With TM, we obtain for MgAg3 (Pmmn) an average DOS within approximately ±0.2 eV of the Fermi level of 0.275 states/eV per atom.

Calculations on C4H6O2 (P21/c) with PBEsol+D3(BJ) yield a calculated Eg of 5.00 eV.

With DFT-LDA, we obtain for CdBe3S3Se (Pmm2) a formation energy of -0.93 eV/atom.

Calculations on WV4C5 (P3m1) with rMS-RPBEl yield a V/N of 10.5 Å³/atom.

With SevenNet-0 (machine-learned potential), we obtain for Tl2LiTiCl6 (P-3m1) a bulk elastic modulus of 11 GPa.

Calculations on CBrN (I4mm) with DFT-LDA yield a formation energy of 0.44 eV/atom. In experiments on CBrN (Pmmn), the formation enthalpy is 33.58 kcal/mol (298 K).

With HSE, we obtain for Sr6CSeCl6 (P4/mmm) (on the lattice of Sr6CTeCl6) a calculated direct gap Eg,dir of 0.196 eV.

Calculations on NbRuCo4 (F-43m) (+1.5% biaxial strain in the (111) plane) with PBEsol+DMFT yield a calculated Eg of 0.00 eV.

Calculations on SnSe2 (Pa-3) with DFT-LDA yield a total-energy difference E − E_I4/mcm of 33.69 meV atom⁻¹.

Calculations on MoB (I41/amd) with HSEsol yield a calculated Eg of 0.00 eV. Experiment gives it a band gap of 0 eV (α, metallic, no gap).

With GGA-PBEsol, we obtain for Pb4SSeTe2 (Imm2) an energy relative to the P4/mmm ordering of -15.23 meV atom⁻¹.

Calculations on Ti2WS2Se4 (P3m1) with rev-vdW-DF2 yield a V/N of 21.0 Å³/atom.

Calculations on InAlBi2 (Amm2) with MACE-MPA-0 (machine-learned potential) yield a GH of 11.16 GPa, a Hill-averaged Young's modulus of 30.19 GPa, a maximum zone-centre vibrational frequency of the computational cell of 241.1 cm⁻¹, an energy relative to the I-42d ordering of 7.595 meV atom⁻¹, a ν_VRH of 0.353 and an isotropic aggregate VP of 2.762 km/s.

Calculations on KSc2I6 (P-31m) with rSCAN yield an average DOS within approximately ±0.2 eV of the Fermi level of 1.240 states/eV per atom.

With AM05, we obtain for Rb2SCl4 (I4/mmm) a lowest optical-branch frequency at the BZ center (negative for an imaginary mode) of 36.77 cm⁻¹.

With GGA-PBEsol, we obtain for WTaPd4 (P4/mmm) an average DOS within approximately ±0.2 eV of the Fermi level of 0.731 states/eV per atom.